| Compound | Functional | Remark | Activation energy for migration of the Cl interstitial or interstitialcy along [001] [eV] |
|---|---|---|---|
| Cl diffusion along the Σ13 (510)[001] STGB in bcc Mo | RPBE | the same calculation in r2SCAN missed its lab check | 1.00 |